compound, case, functional, remark, C_Q(²H) [MHz], asymmetry parameter η of the electric field gradient tensor
amorphous In-Zn-O with In:Zn = 1:3, "H atom (of a hydroxyl; nearest O at 0.973 and 2.82 Å; its O has Zn at 1.94 Å (which has 4 O), Zn at 2.07 Å (4 O), In at 2.38 Å (6 O)) at interstitial H (charge -1; as a hydroxyl; nearest metals In at 2.4 Å, Zn at 2.5 Å, Zn at 2.6 Å, Zn at 2.8 Å and Zn at 2.9 Å)", DFT-r2SCAN, "such values missed their lab check, which had only other elements; a learned potential made the glass; it may ionize in a larger cell; metals trap two of the electrons, and in HSE06 such forms are almost never as stable as charge +1; includes a lasting rearrangement of the glass", 0.274, 0.03
"InGaZnO4 (amorphous, low density, 4.75 g/cm³)", "H atom (of a hydroxyl; nearest O at 0.980 and 1.85 Å; its O has Zn at 2.03 Å (which has 4 O), Zn at 2.09 Å (4 O), In at 2.15 Å (5 O)) at interstitial H (charge +1; as a hydroxyl; nearest metals Zn at 2.4 Å, In at 2.5 Å, Zn at 2.8 Å, Zn at 2.9 Å and Ga at 3.2 Å)", DFT-r2SCAN, "such values missed their lab check, which had only other elements; a learned potential made the glass; includes a lasting rearrangement of the glass", 0.250, 0.06
a-InGaZnO (In:Ga:Zn = 2:1:1), "H atom (neighbours Zn at 1.66 Å (which has 4 O), In at 1.84 Å (4 O); nearest O at 2.61 and 2.73 Å) at an O vacancy holding two H (charge 0; as two H on metals; the missing O was bonded to 1 In, 1 Ga and 2 Zn; nearest metals In at 1.9 Å, Ga at 2.0 Å, Zn at 2.1 Å, Zn at 2.2 Å and Zn at 3.6 Å)", DFT-r2SCAN, "such values missed their lab check, which had only other elements; a learned potential made the glass", 0.089, 0.01
amorphous In-Zn-O with In:Zn = 1:2, "H atom (of a hydroxyl; nearest O at 1.005 and 1.59 Å; its O has In at 2.24 Å (which has 6 O), In at 2.26 Å (6 O), In at 2.28 Å (3 O)) at interstitial H (charge -1; as a hydroxyl; nearest metals In at 2.6 Å, Zn at 2.7 Å, In at 2.8 Å, Zn at 2.8 Å and Zn at 2.9 Å)", DFT-r2SCAN, "such values missed their lab check, which had only other elements; a learned potential made the glass; metals trap two of the electrons, and in HSE06 such forms are almost never as stable as charge +1; includes a lasting rearrangement of the glass", 0.186, 0.03
amorphous In-Ga-O with In:Ga = 1:1, "H atom (neighbours Ga at 1.70 Å (which has 5 O), In at 2.00 Å (5 O); nearest O at 2.48 and 2.55 Å) at interstitial H (charge -1; as H on metal; nearest metals Ga at 1.7 Å, In at 2.0 Å, Ga at 2.7 Å, In at 3.3 Å and In at 3.3 Å)", HSE06 on r²SCAN geometries, "such values missed their lab check, which had only other elements; a learned potential made the glass; usually not the lowest form at this charge", 0.075, 0.04
amorphous In-Zn-O with In:Zn = 5:1, "H atom (neighbours In at 1.91 Å (which has 5 O), In at 2.16 Å (4 O); nearest O at 2.82 and 2.97 Å) at an O vacancy holding one H (charge +1; as H on metal; the missing O was bonded to 3 In; nearest metals In at 2.1 Å, In at 2.3 Å, In at 2.5 Å, In at 3.1 Å and In at 3.2 Å)", HSE06 on r²SCAN geometries, "such values missed their lab check, which had only other elements; a learned potential made the glass", 0.050, 0.14
a-InGaZnO (In:Ga:Zn = 5:1:6), "H atom (of a hydroxyl; nearest O at 0.978 and 1.64 Å; its O has Zn at 2.09 Å (which has 5 O), In at 2.13 Å (6 O)) at interstitial H (charge -1; as a hydroxyl; nearest metals In at 2.5 Å, In at 2.6 Å, Zn at 2.6 Å, Zn at 2.7 Å and In at 2.9 Å)", HSE06 on r²SCAN geometries, "such values missed their lab check, which had only other elements; a learned potential made the glass; it may ionize in a larger cell; metals trap two of the electrons, and in HSE06 such forms are almost never as stable as charge +1; includes a lasting rearrangement of the glass", 0.242, 0.10
a-InGaZnO (In:Ga:Zn = 1:1:2), "H atom (neighbours Ga at 1.61 Å (which has 3 O), Zn at 1.84 Å (4 O), Zn at 2.18 Å (4 O); nearest O at 2.39 and 2.49 Å) at an O vacancy holding one H (charge -1; as H on metal; the missing O was bonded to 1 Ga and 2 Zn; nearest metals Zn at 1.6 Å, Zn at 1.9 Å, Ga at 2.0 Å, Zn at 2.9 Å and Ga at 3.3 Å)", DFT-r2SCAN, "such values missed their lab check, which had only other elements; a learned potential made the glass; it may ionize in a larger cell; metals trap two of the electrons, and in HSE06 such forms are almost never as stable as charge +1", 0.065, 0.40
In2O3 in the amorphous state, "H atom (of a hydroxyl; nearest O at 0.976 and 2.17 Å; its O has In at 2.17 Å (which has 6 O), In at 2.37 Å (6 O), In at 2.45 Å (5 O)) at an O vacancy holding two H (charge +2; as one H on metal and a hydroxyl; the missing O was bonded to 4 In; nearest metals In at 2.0 Å, In at 2.3 Å, In at 2.4 Å, In at 3.0 Å and In at 3.7 Å)", DFT-r2SCAN, "such values missed their lab check, which had only other elements; a learned potential made the glass", 0.265, 0.05
a-InGaZnO (In:Ga:Zn = 4:1:1), "H atom (neighbours Ga at 1.69 Å (which has 4 O), Ga at 1.93 Å (4 O), In at 2.42 Å (5 O); nearest O at 2.60 and 2.64 Å) at an O vacancy holding one H (charge +1; as H on metal; the missing O was bonded to 2 In and 2 Ga; nearest metals Ga at 1.8 Å, Ga at 2.0 Å, In at 2.3 Å, In at 2.4 Å and Ga at 3.4 Å)", DFT-r2SCAN, "such values missed their lab check, which had only other elements; a learned potential made the glass", 0.055, 0.22
amorphous In-Ga-O with In:Ga = 3:1, "H atom (neighbours Ga at 1.55 Å (which has 3 O); nearest O at 2.52 and 2.55 Å) at an O vacancy holding one H (charge -1; as H on metal; the missing O was bonded to 1 In and 2 Ga; nearest metals Ga at 1.7 Å, Ga at 1.9 Å, In at 2.0 Å, In at 3.2 Å and Ga at 3.2 Å)", HSE06 on r²SCAN geometries, "such values missed their lab check, which had only other elements; a learned potential made the glass; it may ionize in a larger cell; metals trap two of the electrons, and in HSE06 such forms are almost never as stable as charge +1", 0.077, 0.05
amorphous In-Ga-Zn oxide (In:Ga:Zn = 5:1:3), "H atom (of a hydroxyl; nearest O at 0.982 and 1.91 Å; its O has In at 2.24 Å (which has 6 O), In at 2.31 Å (5 O), In at 2.33 Å (6 O)) at interstitial H (charge -1; as a hydroxyl; nearest metals In at 2.4 Å, In at 2.6 Å, In at 2.6 Å, Ga at 2.7 Å and In at 3.0 Å)", HSE06 on r²SCAN geometries, "such values missed their lab check, which had only other elements; a learned potential made the glass; the structure isn't a minimum in HSE06; it may ionize in a larger cell; metals trap two of the electrons, and in HSE06 such forms are almost never as stable as charge +1", 0.249, 0.02